Simulation summary

Sr2OsH6 in Fm-3m, (110) surface, 8.0 Å film by BLYP => conduction band minimum below the vacuum level 2.08 eV
Y2Sc6SbAs7 in Imm2 by SevenNet-l3i5 (machine-learned potential) => heat of formation -1.33 eV atom⁻¹
Cs2CdGeTe4 (100) surface in I-42m, 18.0 Å thick film by hybrid DFT (HSE06) => computed minimum direct band gap 1.810 eV
CuMoO4-III in P-1, (100) surface, 13.9 Å film by DFT (r2SCAN) (remark: not the ground state) => largest single-site spin moment (m_max) 0.673 Bohr magnetons
In7GaP4As4 in Pmm2 by PBE0 => computed largest eigenvalue gap in the neighborhood of the Fermi level 1.646 eV, computed highest occupied to lowest unoccupied eigenvalue gap 1.646 eV
MnFe2Ni2 in R-3m by DFT (r2SCAN) => total magnetic moment per atom 2.23 Bohr magnetons per atom
AgZn3GaS5 in P1, Cu substituting for Zn (site 1 of 6), 1 in 12 by DFT-PBEsol => computed largest eigenvalue gap in the neighborhood of the Fermi level 1.504 eV, computed highest occupied to lowest unoccupied eigenvalue gap 0.000 eV
Mg7Zn in P-6m2, neutral zinc-site vacancy, supercell size: 48 atoms, chemical potential limit: Zn-rich by DFT-PBEsol (remark: doubtful) => defect formation enthalpy ΔHf 0.90 eV
Hf5N4 in R-3m by DFT-PBEsol => density of states within about 0.4 eV of the Fermi energy 0.430 states/eV per atom
LaRuSn3 in I4mm, (100) surface, 4.7 Å film by optPBE-vdW (remark: doubtful: it includes the strain energy of another functional's geometry) => E_surf 0.85 J/m2
molybdenum dioxide (311) surface in Fm-3m, 8.9 Å thick film by DFT (LDA) (remark: doubtful: it includes the strain energy of another functional's geometry) => E_surf 1.72 J/m2
orthorhombic copper germanate, nickel on the germanium site, 1/6 substitution by vdW-DF-C09 (remark: not the ground state) => total spin magnetic moment of the cell 2 Bohr magnetons, largest single-site spin moment (m_max) 1.321 Bohr magnetons
Au2In3 (0001) surface in P6_3/mmc, 19.9 Å thick film by DFT (r2SCAN) => E_surf 0.70 J/m2
Co4Pt3Ni (010) surface in Immm, 7.5 Å thick film by HISS (remark: doubtful: it includes the strain energy of another functional's geometry) => E_surf 1.72 J/m2
Ag2TlAlS4 in I-4, zinc on the silver site (site 1 of 2), 1/8 substitution by DD-RSH-CAM (remark: doubtful) => total spin magnetic moment of the cell 0.000 Bohr magnetons, largest single-site spin moment (m_max) 0.000 Bohr magnetons
Pt5Se9Te in P3m1 by DFT (r2SCAN) => density of states within about 0.4 eV of the Fermi energy 0.241 states/eV per atom
monoclinic zinc tungstate by hybrid DFT (HSE06) => computed largest eigenvalue gap in the neighborhood of the Fermi level 4.386 eV, computed highest occupied to lowest unoccupied eigenvalue gap 4.386 eV
YSc2Hf3N6 in C2/m, neutral antisite hafnium on the scandium sublattice, 36-atom cell, μi = μi(pure element) by MACE-MPA-0 (machine-learned potential) => defect formation enthalpy ΔHf 0.56 eV
germanium(II) oxide, sulfur on the oxygen site in a sheet, 1/16 substitution by r2SCAN+rVV10 => conduction band minimum below the vacuum level 2.95 eV
Sr2Rh4PdSb3 in P-4m2, neutral rhodium-site vacancy (site 3 of 3), 30-site supercell by DFT (r2SCAN) => mean outward relaxation of the nearest neighbours around the defect -0.242 Å, maximum displacement of a host atom from its unrelaxed position 0.657 Å
La3Y5Bi4As2Te2 in Cm by hybrid DFT (HSE06) => density of states within about 0.4 eV of the Fermi energy 0.278 states/eV per atom, ΔE_mix vs. P2/m La4Bi2AsTe and P2/m Y4Bi2AsTe 23.18 meV per atom
La5CSe4 in I4, neutral native lanthanum interstitial, 40-atom cell, μi = μi(pure element) by DFT (LDA) (remark: doubtful: it includes the strain energy of another functional's geometry) => defect formation enthalpy ΔHf 2.28 eV
Ti3IrRh2 in P4/mmm, magnesium on the titanium site (next to 4 Ir, 4 Rh and 4 Ti), 1/12 substitution by hybrid DFT (HSE06) => density of states within about 0.4 eV of the Fermi energy 0.604 states/eV per atom
FePd9Sn2 in P4/mmm, neutral antisite iron on the tin sublattice, 24-atom cell, μi = μi(pure element) by mBEEF (remark: doubtful: it includes the strain energy of another functional's geometry) => defect formation enthalpy ΔHf 1.64 eV
MgHgZn2S4 in I-42m, selenium on the sulfur site, 1/16 substitution by optB88-vdW (remark: doubtful: it includes the strain energy of another functional's geometry) => substitutional energy 0.47 eV
Mn3Fe3Ge2 in P-6m2, indium on the germanium site (site 1 of 2), 1/6 substitution by r2SCAN+rVV10 => density of states within about 0.4 eV of the Fermi energy 0.677 states/eV per atom, spin polarisation in the vicinity of the Fermi level -36.58 %, total spin magnetic moment of the cell 54.79 Bohr magnetons, largest single-site spin moment (m_max) 3.536 Bohr magnetons
La2RhSe (11-20) surface in R-3m, 8.2 Å thick film by DFT-PBEsol => work function φ 3.07 eV
Mg3Cd3S5Te in Cm by hybrid DFT (HSE06) => computed largest eigenvalue gap in the neighborhood of the Fermi level 2.109 eV, computed highest occupied to lowest unoccupied eigenvalue gap 2.109 eV
ruthenium(III) iodide in P-31m, neutral ruthenium-site vacancy, 24-site supercell by r2SCAN+D3(BJ) => mean outward relaxation of the nearest neighbours around the defect 0.081 Å, maximum displacement of a host atom from its unrelaxed position 0.115 Å
Mg3ZnIn (001) surface in C2/m, 9.3 Å thick film by DFT (r2SCAN) => density of states within about 0.2 eV of the Fermi energy 0.378 states/eV per atom
SnTeS4, Ta substituting for Sn in a sheet, 1 in 12 by DFT (r2SCAN) => total spin magnetic moment of the cell 1 Bohr magnetons, largest single-site spin moment (m_max) 0.301 Bohr magnetons
MgZrRhAl in F-43m, neutral Rh-on-Mg antisite, 32-atom cell by r2SCAN+D3(BJ)-ATM => computed highest occupied to lowest unoccupied eigenvalue gap 0.000 eV